Computed values

Q: What does PBEsol give for InGaScBN$_4$ in Pm?
A: The V/N is 11.4 A^3/atom.

Task: estimate the r2SCAN result for Mn6SSeTe4 in #156.
Answer: V/N 29.5 A^3/atom

Q: What does WC give for Sc$_4$GeTe$_3$ in Pm$\bar{3}$m (ε$_{biax}$ = +2% in the (001) plane)?
A: The V/N is 24.6 A^3/atom.

Task: estimate the PBEsol result for Ag$_2$Cu$_3$Ni$_4$ in Imm2.
Answer: V/N 12.1 A^3/atom